Calculated properties

Q: What does dielectric-dependent PBE0 give for amorphous Sc0.8Hf0.2O1.6 on 4H-SiC (remark: a learned potential made the glass)?
A: The theoretical insulator band gap is 5.974 eV.

Q: What does dielectric-dependent PBE0 give for amorphous TiZnO3 on 4H-SiC (remark: a learned potential made the glass)?
A: The theoretical insulator band gap is 4.879 eV.

Q: What does r²SCAN give for the a-HfO2/HfSb interface (remark: a learned potential made the glass)?
A: The metal work function after separation from the dielectric is 3.995 eV and the work of separation with slabs frozen at the interface geometry is 1.348 J/m².

Q: What does r2SCAN+rVV10 with HSE06 band edges give for Pna21 MgGeN2 (010)/Pmc21 InGaN2 (010) [wurtzite (10-10)]?
A: The valence band discontinuity ΔEv (positive if higher in MgGeN2) is 0.05 eV and the conduction band discontinuity ΔEc (positive if higher in MgGeN2) is 2.62 eV.

Q: What does r2SCAN+rVV10 with HSE06 band edges give for MoTe2 on In2Se3-tet (remark: this method failed a lab check: barrier for holes)?
A: The valence band discontinuity ΔEv (positive if higher in In2Se3-tet) is -0.379 eV.

Q: What does r2SCAN+rVV10 give for the WB (112)/Ti (0001) interface (remark: this method failed its lab check)?
A: The ideal work of separation (W_sep) is 5.23 J/m², the adhesion work (no more than twice the surface energy of the metal) is 4.81 J/m² and the Young–Dupré contact angle is 0 degrees.

Task: estimate the r²SCAN result for 3C-SiC (110) covered by YC2.
Answer: interface energy per unit area 1.97 J/m²

Q: What does r2SCAN+rVV10 with HSE06 band edges give for Fdd2 PtF4 (010)/C2/m Ga2O3 (100)?
A: The valence band discontinuity ΔEv (positive if higher in PtF4) is -1.32 eV and the conduction band discontinuity ΔEc (positive if higher in PtF4) is -2.18 eV.

Q: What does r²SCAN give for TaY on amorphous HfO2 (remark: a learned potential made the glass)?
A: The metal work function after separation from the dielectric is 3.028 eV and the work of separation with slabs frozen at the interface geometry is 3.415 J/m².

Q: What does r2SCAN+rVV10 with HSE06 band edges give for 1L HfSe2 in contact with Mo (111) (remark: this method failed a lab check: a barrier's change between two contacts, against spectra)?
A: The n-type barrier height is 0.159 eV and the p-type barrier height is 0.978 eV.

Q: What does dielectric-dependent PBE0 give for a-Sc2O3 on top of 1L WSe2 (remark: a learned potential made the glass; this method failed its lab check)?
A: The theoretical insulator band gap is 5.777 eV.

Q: What does r²SCAN give for CaPb on amorphous HfO2 (remark: a learned potential made the glass)?
A: The metal work function after separation from the dielectric is 2.792 eV and the work of separation with slabs frozen at the interface geometry is 2.266 J/m².

Q: What does r2SCAN+rVV10 give for R-3m Bi(0001) on R-3 MnTiO3(0001)?
A: The shortest interatomic distance across the interface is 2.95 Å and the interfacial dipole is -0.07 eV.

Q: What does a dielectric-dependent hybrid+SOC give for LaAl0.75Sc0.25O3/NaTaO3 on SrTiO3(001) (remark: this method failed a lab check: barrier for electrons)?
A: The conduction band discontinuity ΔEc (positive if higher in NaTaO3) is -1.932 eV.

Task: estimate the r²SCAN result for the a-ZrO2/largely disordered Be3Sc interface, with 7 O/nm² at the interface (remark: a learned potential made the glass).
Answer: metal work function after separation from the dielectric 3.301 eV

Task: estimate the r2SCAN+rVV10 result for Fm-3m Ca (111) on a P63/mmc BN (0001) substrate (remark: this method failed a lab check: work of separation).
Answer: separation work 0.21 J/m²